First-principles data

With DFT (PBE), we obtain for TaVTeSe7 (P1) a mean distance from Se to its 5 nearest neighbours of 2.786 Å.